Computed values

BaPdZnAl intermetallic (R3m) / GGA-PBEsol / volume: 24 A^3/atom
Ge2ZrTiO8 (Cmm2) / r²SCAN / volume: 10 A^3/atom
KGaGe (P63/mmc) / r²SCAN / volume: 28 A^3/atom
Ca2Ir2ZnSi (calcium iridium zinc silicide) (P4mm) / revTPSS / volume: 20 A^3/atom